Calculated properties

r2SCAN run on ScTi3In3 [#176] finished: G-modulus = 38.3 GPa, Young's modulus = 100 GPa, Poisson's ratio ν = 0.31, crystallographic density D_x = 6.29 g cm⁻³, incompressibility K = 85.8 GPa, universal elastic anisotropy (A_U) = 0.08